Calculated properties

## CsRb2LiF4 [Imm2]
PBE0 results
calculated band gap: 7.77 eV

## In$_{6}$Zn$_{3}$Hf$_{2}$La [C2/m]
hybrid DFT (HSE06) results
calculated band gap: 0.00 eV